DFT results

rev-vdW-DF2 gives P_Si in ZrSi2(021) (Si termination, depth 0.4 Å) (axes c < a < b) (remark: this method missed its lab check on pure metals) a substitution energy (P taken from gaseous PH3 minus 3/2 H2, Si returned to solid Si) of -1.32 eV and a segregation energy (from the like site 5.3 Å deep, negative if this site is favored) of -0.70 eV.
BEEF-vdW on rescaled rev-vdW-DF2 geometries gives Ag filling a single Rh vacancy 0.5 Å beneath the MnP-type RhSi(011) surface with Si termination (axes b < a < c) (remark: the same calculation in rev-vdW-DF2 missed its lab check on pure metals) a substitution energy (Ag taken from solid Ag, Rh returned to solid Rh) of 1.76 eV and a segregation energy (from the like site 3.3 Å deep, negative if this site is favored) of -0.48 eV.
RPBE on rescaled rev-vdW-DF2 geometries predicts that I in place of one Mo atom 0.6 Å below the Si-terminated Mo3Si(110) surface (I relaxes off the site) (remark: the same calculation in rev-vdW-DF2 missed its lab check on pure metals; metastable, as the impurity lies lower away from the site) has a substitution energy (I taken from gaseous HI minus ½ H2, Mo returned to solid Mo) of 1.41 eV and a segregation energy (from the like site 4.1 Å deep, negative if this site is favored) of -4.24 eV.
r²SCAN+rVV10 on rescaled rev-vdW-DF2 geometries predicts that a single S impurity on a subsurface Ni site 1.7 Å deep in ferromagnetic Ni(100) (S relaxes off the site) (remark: the same calculation in rev-vdW-DF2 missed its lab check on pure metals; metastable, as the impurity lies over 1 eV lower away from the site) has a substitution energy (S taken from gaseous H2S minus H2, Ni returned to ferromagnetic solid Ni) of 0.22 eV and a segregation energy (from the like site 5.2 Å deep, negative if this site is favored) of -0.29 eV.
RPBE on rescaled rev-vdW-DF2 geometries gives B in place of one Rh atom 4.3 Å below the Rh(111) surface (B relaxes off the site) (remark: the same calculation in rev-vdW-DF2 missed its lab check on pure metals) a substitution energy (B taken from gaseous BH3 minus 3/2 H2, Rh returned to solid Rh) of 0.30 eV.
BEEF-vdW on rescaled rev-vdW-DF2 geometries gives Ga in place of one Nb atom 4.1 Å below the Si-terminated NbSi2(10-12) surface (remark: the same calculation in rev-vdW-DF2 missed its lab check on pure metals) a substitution energy (Ga taken from gaseous GaH3 minus 3/2 H2, Nb returned to solid Nb) of 2.60 eV.
PBEsol on r²SCAN geometries gives Si on Mo's site in amorphous MoN (mean over sites) (remark: not checked against measurements; a learned potential made the glass) a substitution energy (against bulk Si and bulk Mo) of 0.49 eV.
BEEF-vdW on rescaled rev-vdW-DF2 geometries predicts that Sb substituting for one Nb atom in the first layer of the Nb(110) surface (remark: the same calculation in rev-vdW-DF2 missed its lab check on pure metals) has a substitution energy (Sb taken from gaseous SbH3 minus 3/2 H2, Nb returned to solid Nb) of -3.31 eV and a segregation energy (from the like site 4.6 Å deep, negative if this site is favored) of -1.19 eV.
BEEF-vdW on rescaled rev-vdW-DF2 geometries gives F substituting for one Ti atom at a depth of 4.5 Å in Ti(0001) (F relaxes off the site) (remark: the same calculation in rev-vdW-DF2 missed its lab check on pure metals; magnetic, but relaxed without spin) a substitution energy (F taken from gaseous HF minus ½ H2, Ti returned to solid Ti) of 0.57 eV.
BEEF-vdW on rescaled rev-vdW-DF2 geometries predicts that Al occupying a single Ta vacancy 4.0 Å below the Al3Ta(110) surface with Al termination (remark: the same calculation in rev-vdW-DF2 missed its lab check on pure metals) has a substitution energy (Al taken from solid Al, Ta returned to solid Ta) of 1.98 eV.
rev-vdW-DF2 gives P in place of one Al atom in the top plane of the Al-terminated Al3Ti(110) surface (remark: this method missed its lab check on pure metals) a substitution energy (P taken from gaseous PH3 minus 3/2 H2, Al returned to solid Al) of -1.23 eV and a segregation energy (from the like site 5.4 Å deep, negative if this site is favored) of -0.55 eV.
BEEF-vdW on rescaled rev-vdW-DF2 geometries gives substitutional W at a top-layer Co site of the Co/Si-terminated CoSi2(110) surface (remark: the same calculation in rev-vdW-DF2 missed its lab check on pure metals) a substitution energy (W taken from solid W, Co returned to ferromagnetic solid Co) of 1.87 eV.
RPBE on rescaled rev-vdW-DF2 geometries gives Zn substituting for one W atom in the first layer of the W(110) surface (remark: the same calculation in rev-vdW-DF2 missed its lab check on pure metals) a substitution energy (Zn taken from solid Zn, W returned to solid W) of -0.17 eV and a segregation energy (from the like site 4.4 Å deep, negative if this site is favored) of -1.33 eV.
RPBE on rescaled rev-vdW-DF2 geometries predicts that Ge substituting for one Ni atom at a depth of 0.7 Å in Si-terminated NiSi2(111) (Ge relaxes off the site) (remark: the same calculation in rev-vdW-DF2 missed its lab check on pure metals) has a substitution energy (Ge taken from solid Ge, Ni returned to ferromagnetic solid Ni) of 1.74 eV and a segregation energy (from the like site 3.8 Å deep, negative if this site is favored) of -1.90 eV.
BEEF-vdW on rescaled rev-vdW-DF2 geometries predicts that N_Si in IrSi(011) (Si termination, depth 1.5 Å) (axes b < a < c, N relaxes off the site) (remark: the same calculation in rev-vdW-DF2 missed its lab check on pure metals) has a substitution energy (N taken from gaseous NH3 minus 3/2 H2, Si returned to solid Si) of 4.36 eV and a segregation energy (from the like site 4.5 Å deep, negative if this site is favored) of -0.84 eV.
rev-vdW-DF2 predicts that Si in place of one Mo atom 2.4 Å below the Si-terminated hexagonal MoSi2(10-11) surface (remark: this method missed its lab check on pure metals) has a substitution energy (Si taken from solid Si, Mo returned to solid Mo) of 3.18 eV and a segregation energy (from the like site 4.6 Å deep, negative if this site is favored) of -0.94 eV.
BEEF-vdW on rescaled rev-vdW-DF2 geometries gives Ga in place of one Co atom in the top plane of the ferromagnetic Co(0001) surface (remark: the same calculation in rev-vdW-DF2 missed its lab check on pure metals) a substitution energy (Ga taken from gaseous GaH3 minus 3/2 H2, Co returned to ferromagnetic solid Co) of -2.46 eV and a segregation energy (from the like site 4.0 Å deep, negative if this site is favored) of -0.84 eV.
RPBE on rescaled rev-vdW-DF2 geometries gives the θ-CuAl2(001) slab with one Si atom substituted at the Cu site 1.0 Å below its Al-terminated surface (remark: the same calculation in rev-vdW-DF2 missed its lab check on pure metals) a substitution energy (Si taken from solid Si, Cu returned to solid Cu) of 0.69 eV.
BEEF-vdW on rescaled rev-vdW-DF2 geometries predicts that substitutional I at a top-layer Al site of the Al/Rh-terminated RhAl(110) surface (I relaxes off the site) (remark: the same calculation in rev-vdW-DF2 missed its lab check on pure metals) has a substitution energy (I taken from gaseous HI minus ½ H2, Al returned to solid Al) of 0.59 eV and a segregation energy (from the like site 4.3 Å deep, negative if this site is favored) of -5.59 eV.
RPBE on rescaled rev-vdW-DF2 geometries predicts that Ag in place of one Al atom 2.1 Å below the Al/Co-terminated CoAl(110) surface (remark: the same calculation in rev-vdW-DF2 missed its lab check on pure metals) has a substitution energy (Ag taken from solid Ag, Al returned to solid Al) of 2.96 eV and a segregation energy (from the like site 4.1 Å deep, negative if this site is favored) of 0.07 eV.
r²SCAN+rVV10 on rescaled rev-vdW-DF2 geometries gives O substituting for one Cu atom at a depth of 1.8 Å in Cu(100) (O relaxes off the site) (remark: the same calculation in rev-vdW-DF2 missed its lab check on pure metals; metastable, as the impurity lies over 1 eV lower away from the site) a substitution energy (O taken from gaseous H2O minus H2, Cu returned to solid Cu) of 2.62 eV and a segregation energy (from the like site 5.4 Å deep, negative if this site is favored) of -0.05 eV.
RPBE on r²SCAN geometries predicts that Al substituted at the Cu position in non-crystalline Cu50Ta50 (mean over sites) (remark: not checked against measurements; a learned potential made the glass; only 2 sites gave a value) has a substitution energy (against bulk Al and bulk Cu) of -0.59 eV.
BEEF-vdW on rescaled rev-vdW-DF2 geometries predicts that Ru-substituted C54-TiSi2(131) (one Ti site, 4.6 Å below the Si/Ti-terminated surface) (axes a < b < c) (remark: the same calculation in rev-vdW-DF2 missed its lab check on pure metals) has a substitution energy (Ru taken from solid Ru, Ti returned to solid Ti) of 0.23 eV.
RPBE on rescaled rev-vdW-DF2 geometries gives Al/Sc-terminated Al3Sc(111) with one Al atom 2.5 Å below the surface replaced by Cl (remark: the same calculation in rev-vdW-DF2 missed its lab check on pure metals) a substitution energy (Cl taken from gaseous HCl minus ½ H2, Al returned to solid Al) of 1.77 eV and a segregation energy (from the like site 4.9 Å deep, negative if this site is favored) of -0.32 eV.
r²SCAN+rVV10 on rescaled rev-vdW-DF2 geometries gives Ta in place of one Al atom 4.7 Å below the Al(111) surface (remark: the same calculation in rev-vdW-DF2 missed its lab check on pure metals) a substitution energy (Ta taken from solid Ta, Al returned to solid Al) of -0.95 eV.
r²SCAN+rVV10 on rescaled rev-vdW-DF2 geometries gives Pt in place of one Ni atom 0.7 Å below the Ni-terminated δ-Ni2Si(100) surface (axes b < a < c) (remark: the same calculation in rev-vdW-DF2 missed its lab check on pure metals; the clean slab may be magnetic) a substitution energy (Pt taken from solid Pt, Ni returned to ferromagnetic solid Ni) of -0.50 eV.
r²SCAN+rVV10 on rescaled rev-vdW-DF2 geometries gives F in place of one N atom in the top plane of the N-terminated ε-TaN(10-11) surface (remark: the same calculation in rev-vdW-DF2 missed its lab check on pure metals; metastable, as the impurity lies lower away from the site) a substitution energy (F taken from gaseous HF minus ½ H2, N returned to gaseous NH3 minus 3/2 H2) of 0.53 eV and a segregation energy (from the like site 4.8 Å deep, negative if this site is favored) of -3.02 eV.
BEEF-vdW on rescaled rev-vdW-DF2 geometries gives W in place of one Mo atom 2.3 Å below the stepped Mo(321) surface (remark: the same calculation in rev-vdW-DF2 missed its lab check on pure metals) a substitution energy (W taken from solid W, Mo returned to solid Mo) of 0.00 eV and a segregation energy (from the like site 4.0 Å deep, negative if this site is favored) of -0.01 eV.
r²SCAN+rVV10 on rescaled rev-vdW-DF2 geometries gives In substituting for one Ru atom at a depth of 2.1 Å in Ru(0001) (remark: the same calculation in rev-vdW-DF2 missed its lab check on pure metals) a substitution energy (In taken from gaseous InH3 minus 3/2 H2, Ru returned to solid Ru) of -1.05 eV and a segregation energy (from the like site 4.2 Å deep, negative if this site is favored) of 0.06 eV.
RPBE on rescaled rev-vdW-DF2 geometries predicts that As substituting for one Ir atom at a depth of 0.3 Å in Al/Ir-terminated IrAl(110) (As relaxes off the site) (remark: the same calculation in rev-vdW-DF2 missed its lab check on pure metals) has a substitution energy (As taken from gaseous AsH3 minus 3/2 H2, Ir returned to solid Ir) of 0.48 eV and a segregation energy (from the like site 4.4 Å deep, negative if this site is favored) of -2.65 eV.
rev-vdW-DF2 gives S substituting for one Ta atom at a depth of 1.2 Å in Si-terminated TaSi2(10-12) (S relaxes off the site) (remark: this method missed its lab check on pure metals; metastable, as the impurity lies lower away from the site) a substitution energy (S taken from gaseous H2S minus H2, Ta returned to solid Ta) of 1.24 eV and a segregation energy (from the like site 4.2 Å deep, negative if this site is favored) of -2.53 eV.
rev-vdW-DF2 gives Br_Al in γ-TiAl(110) (Al termination, depth 2.7 Å) (indices of the four-atom cell) (remark: this method missed its lab check on pure metals) a substitution energy (Br taken from gaseous HBr minus ½ H2, Al returned to solid Al) of 2.34 eV and a segregation energy (from the like site 5.5 Å deep, negative if this site is favored) of -0.01 eV.